DFT results

At the DD-PBE0 on HSE06 geometries level, a Cl–vacancy defect pair (ClO–VO) in baddeleyite (ZrO2) (charge -2, spin 1/2, on the O site with 4 Zr at a mean 2.21 Å and the O site with 3 Zr at a mean 2.09 Å, about C1 symmetry, nucleus: Zr with 6 O at 2.06 to 2.26 Å, 3.47 Å from the atom with the most spin) (remark: hardly checked against measurements for such a metal; the orbital term is left out, and may be large; the isotropic part lacks core polarization) shows a ⁹¹Zr anisotropic hyperfine coupling constant b (A∥ = a + 2b) of -4.33 MHz.